DFT results

| compound | space group | system | functional | result |
|---|---|---|---|---|
| Fe6IrSi | R-3m | - | PET-OMat-S (machine-learned potential) | lowest ω_opt(Γ) (< 0 if imaginary) 125.1 1/cm |
| Pt3Ni2GeSi4 | Amm2 | - | r2SCAN | theoretical density 10.07 g/cm^3; average nearest-neighbor distance 2.442 Å; lattice parameter a 2.711 Å; b 3.661 Å; c lattice constant 29.49 Å; Pt-site bond distance averaged over the first neighbor shell 2.672 Å |
| PbBi2S4 | R-3m | -3% (0001) biaxial strain | HSE06 | calculated direct band gap 1.427 eV |
| Cd6MgZnS6Se2 | Fmm2 | +3.6% (010) biaxial strain | M06-SX | calculated direct band gap 1.812 eV |
| YTiAu6 | Pmm2 | - | HSE06 | DOS within ~0.2 eV of EF 0.355 states/eV per atom |
| Cr3PtAu4 | P2/m | - | PBEsol | DOS within ~0.4 eV of EF 0.681 states/eV per atom; polycrystalline shear modulus in the Voigt-Reuss-Hill approximation 48.85 GPa; Hill Young's modulus EH 133.1 GPa; largest atomic spin magnetic moment 3.373 Bohr magnetons; Voigt-Reuss-Hill Poisson ratio ν_VRH 0.362; longitudinal acoustic velocity (polycrystalline average) 3.847 km/s |
| C2Cl16Si6 | P-1 | - | HSE06+D3 | calculated energy gap 5.97 eV |
| TiSnPtS6 | P3m1 | -0.8% (0001) biaxial strain | rev-vdW-DF2 | total energy per atom referenced to zero strain 1.447 meV/atom; mean biaxial stress (tension positive) -1.395 GPa |
| MgZnAl4O8 | F-43m | at a pressure of 8 GPa | PBEsol+SOC | calculated energy gap 4.77 eV |
| alpha-cesium lead chloride | - | +3% [110] uniaxial strain, lateral dimensions fixed | GLLB-SC | calculated direct band gap 3.677 eV |
| VCo2Si3 | R3m | +1.5% uniaxial strain along [0001] | r2SCAN | volume per atom 12.9 A^3/atom |
| chalcopyrite silver aluminum selenide | - | +0.8% uniaxial deformation along [110] | PBEsol | median of the energy distribution of optical transitions 4.905 eV; total energy per atom referenced to zero strain 0.260 meV/atom; uniaxial stress σ (positive in tension) 0.441 GPa |